{"compound": "orthorhombic O4 Se1 Te1", "space_group": "Pmc21, #26", "method": "r2SCAN+rVV10", "remark": "doubtful: the cell and its end members may not have kept one structure", "mixing enthalpy with respect to Pmc21 SeO2 and Pmc21 TeO2 [meV per atom]": -4.425}